Calculated properties

Ga$_{3}$AlP$_{2}$Sb$_{2}$ [P3m1] (+1% axial strain in the [11-20] direction) was studied in SCAN, where its theoretical VBM–CBM gap equals 0.0 eV.

Zn6ZrO8 [Fm-3m] was studied in r2SCAN, where its theoretical VBM–CBM gap equals 1.8 eV.

Nb [Im-3m] (-1.5% uniaxial strain along [001]) was studied in BLYP, where its theoretical VBM–CBM gap equals 0.0 eV. When unstrained Nb (Im-3m) is measured, the band gap is 0 eV (a metal, no gap).

Within r2SCAN+SOC, HfNiP [P-6m2] (under biaxial strain of +1.2% in the (0001) plane) is found to have a theoretical VBM–CBM gap of 0.0 eV.

ScAl3N4 [Pm] (+2% biaxial strain in the (100) plane) was studied in GLLB-SC, where its theoretical VBM–CBM gap equals 5.5 eV.

In$_{3}$Ga$_{2}$AlP$_{6}$ [P-4m2] was studied in HISS, where its theoretical VBM–CBM gap equals 2.4 eV.

Sr$_{3}$InPO$_{3}$ [P6$_{3}$/mmc] was studied in optB86b-vdW (remark: doubtful: the gap is so narrow that the bands may be crossed or inverted), where its theoretical VBM–CBM gap equals 0.0 eV.

Within r2SCAN, Tl$_{2}$AsBi [I-42d] is found to have a theoretical VBM–CBM gap of 0.0 eV.

Within GW (G₀W₀@HSE06), YInGa$_{2}$N$_{4}$ [I-4] is found to have a theoretical VBM–CBM gap of 2.6 eV.

Within PBEsol, Pb4MgSe5 [R-3m] is found to have a theoretical VBM–CBM gap of 0.2 eV.

MgZnCd2Te4 [Cm] (+3% biaxial strain in the (010) plane) was studied in DD-r2SCANH, where its theoretical VBM–CBM gap equals 2.0 eV.

Within PBEsol, BaSr$_{3}$Co$_{2}$Pd$_{2}$N$_{2}$ [Fmmm] ((010) in-plane biaxial strain of +1%, no out-of-plane cell relaxation) is found to have a theoretical VBM–CBM gap of 0.0 eV.

Within HSEsol, GeSi$_{2}$ [P3m1] (+2.4% axial strain in the [0001] direction) is found to have a theoretical VBM–CBM gap of 1.0 eV.

Cu2HfP2 [P-3m1] (at 4 GPa) was studied in r2SCAN-L, where its theoretical VBM–CBM gap equals 0.0 eV.

Within HSE06, ScInS2 [P63/mmc] (-4.5% biaxial strain in the (0001) plane, other dimensions held) is found to have a theoretical VBM–CBM gap of 0.8 eV.

Within HSE06, In$_{2}$GaAlSb$_{4}$ [I-4] is found to have a theoretical VBM–CBM gap of 0.9 eV.